DFT results

Compound	Space group	Case	Functional	Result
monoclinic K2O6OsRb3	C2/m	-	r2SCAN	abs(CQ) for Os 407 MHz; highest NQR transition frequency for Os 203 MHz
AcMo(BO3)2	R-3	-	r²SCAN + SOC	MAE per unit volume -0.51 MJ/m³; MCA energy -0.40 meV per magnetic atom
monoclinic HfO2	P2_1/c	Nb substituting for Hf (Nb_Hf), growth conditions most conducive to defect formation	r²SCAN with HSE06 band edges	formation energy (EF = Eg/2) -0.53 eV
orthorhombic CuFeLa2Mg4	Amm2	-	r2SCAN	Curie temperature 256 K; mean-field ordering temperature 340 K; ΘCW 340 K; magnon bandwidth 141 meV